Computed values

When Ga3W (I4/mmm) is calculated with PET-MAD-S 1.6 (machine-learned potential), the average volume per atom is 14.9 A^3/atom.